Calculated properties

compound & space group & functional & formation energy from the elements [eV atom⁻¹] \\
\hline
AgAs2CuGa4Te4 & C222 & WC & -0.19 \\